Computed values

Crystal; Space group; Method; Result
Sn5CdO6; Cm, #8; DFT-LDA; formation energy from the elements -1.53 eV atom⁻¹
AlYN2; P3m1, #156; DFT (PBE); CBM effective mass 0.34 m_0